Calculated properties

When an ordered monolayer of the sulfonic acid C12H26O3S (R-SO3H → RSO3* + ½ H2, R = dodecyl) on bare Al(111) (3.63 molecules per nm², 1 per cell) is calculated with rev-vdW-DF2 (remark: this kind of calculation missed its lab check; such changes were mostly too negative; a thicker slab binds a little more weakly), the work function change upon coating is -1.10 eV. When an ordered monolayer of the phosphonic acid C8H19O3P (R-PO(OH)2 → RPO3H* + ½ H2, R = octyl) on bare Re(0001) substrate (3.81 molecules/nm², 1 per cell) is calculated with BEEF-vdW on rev-vdW-DF2 geometries (remark: this kind of calculation missed its lab check; such changes were mostly too negative), the work function change upon coating is -2.30 eV.